crystal  space group  case  functional  result
SrCaTiSnO6  Pmmm  at 7.5 GPa  GGA-PBEsol  d_max from Sr to its first coordination shell 2.776 angstrom; change in cell volume -3.872 %
TiHfSr2O6  Amm2, No. 38  uniaxial strain ε = -3% along [010]  GGA-PBEsol  d_max from Sr to its first coordination shell 3.122 angstrom; avg. transverse strain ε_T 0.808 %